Simulation summary

Ba3LaRuIrO9 (P63mc) by r²SCAN => largest spin moment within a sphere 1.12 μB, best other order less best altermagnet -13 meV per magnetic atom